Simulation summary

Task: estimate the r²SCAN result for Ag5 Al1 Zn4 [P4/mmm, tetragonal].
Answer: main component Vzz of the EFG tensor at Al -0.45 ×10²¹ V/m², asymmetry parameter of the electric field gradient at Al 0.00, Al quadrupolar coupling constant CQ (absolute value) 1.60 MHz and highest Al NQR frequency 0.481 MHz